Calculated properties

1. Ag5CaMg [I-4m2, #119]: HSE12s volume per atom 20.6 Å³/atom
2. C3HfTaV [I4mm, #107], (110) slab, 4.4 Å thick: r2SCAN surface energy 1.69 J m⁻²
3. Ga3Ge2O14Pb3Sb [P321, #150], Sc on the Pb site (Sc_Pb), substituted fraction x = 1/6: PET-OMat-S (machine-learned potential) substitution energy E_sub -4.22 eV
4. H6OsSr2 [Fm-3m, #225]: HSE06 calculated direct gap Eg,dir 3.731 eV
5. HfMoGe [Pnma], (001) surface, 4.1 Å film: BEEF-vdW density of electronic states g(E) within roughly 0.2 eV on either side of the Fermi level 0.938 states/eV per atom
6. 1T-tantalum disulphide: rVV10 density of electronic states g(E) within roughly 0.4 eV on either side of the Fermi level 0.492 states/eV per atom
7. B2NP [Pmn21], (100) surface, 12.9 Å film: PBEsol electron affinity (EA) 4.01 eV
8. As2In6PSb3 [P1, #1], Pb on the In site (Pb_In) (site 5 of 6), substituted fraction x = 1/12: PET-OMat-S (machine-learned potential) substitution energy E_sub 0.73 eV
9. 3R-silver gallate, Ge on the Ag site (Ge_Ag), substituted fraction x = 1/7: LDA (remark: doubtful) total magnetic moment per cell 0.440 μ_B, maximum site-projected spin moment 0.054 μ_B
10. CdCsLiO2 [C2/m, #12]: PBEsol CBM effective mass 0.33 m0
11. Al3As3InSb [Cm, #8], (010) slab, 4.2 Å thick: HSE06 E_vac − E_VBM 5.84 eV
12. orthorhombic ruthenium diboride, S on the B site (S_B), substituted fraction x = 1/16: MACE-MPA-0 (machine-learned potential) substitution energy E_sub 2.03 eV
13. Cd4SSe2Te [R3m, #160]: r2SCAN lattice parameter along the a axis 4.367 angstrom, length of lattice vector c 42.86 angstrom
14. Au3CaSn3 [P2_1/m, #11], (110) slab, 8.0 Å thick: rMS-RPBEl (remark: doubtful: it includes the strain energy of another functional's geometry) surface energy 0.52 J m⁻²
15. H6IrNaPb [F-43m, #216]: HSE06 calculated largest eigenvalue gap in the neighborhood of the Fermi level 2.954 eV, calculated energy separation between the highest filled and lowest empty states 2.954 eV
16. GeHgSe [P3m1, #156], Ga on the Hg site (Ga_Hg), doped with 25% gallium: PBEsol+D3(BJ) density of electronic states g(E) within roughly 0.4 eV on either side of the Fermi level 0.302 states/eV per atom
17. Cu3Zr5 [P4/mmm, #123], neutral O at an interstitial site (O_i), 32-atom supercell: r2SCAN density of electronic states g(E) within roughly 0.4 eV on either side of the Fermi level 0.802 states/eV per atom
18. Al7P4As3 [C2], Sn substituting for P (site 2 of 2), 1 in 8: LDA (remark: doubtful: it includes the strain energy of another functional's geometry) substitution energy E_sub 2.74 eV
19. GePt2SiTa2 [Pmn2_1, #31]: r2SCAN avg. distance from Ge to its 9 NNs 2.641 angstrom
20. Hf2NbC3 [P-3m1]: LAK density of electronic states g(E) within roughly 0.4 eV on either side of the Fermi level 0.226 states/eV per atom
21. AlIn2P3 [Cmc2_1, #36], (110) slab, 4.0 Å thick: LDA electron affinity (EA) 3.74 eV
22. AuInPd3 [Cmcm, #63], (100) slab, 9.2 Å thick: r2SCAN+SOC calculated energy band gap 0.00 eV
23. Co11Ir3 [P-6m2, #187], Au on the Ir site (Au_Ir) (site 1 of 2), doped with 8.33% gold: r2SCAN (remark: doubtful: differences from other cells or methods may come from unequal k-meshes, smearings or other settings) density of electronic states g(E) within roughly 0.4 eV on either side of the Fermi level 0.877 states/eV per atom, spin polarization near EF -53.27 %, total magnetic moment per cell 85.38 μ_B, maximum site-projected spin moment 2.061 μ_B
24. RbNaHg2Br6 [R-3], (11-20) surface, 10.7 Å film: PBEsol E_vac − E_VBM 6.72 eV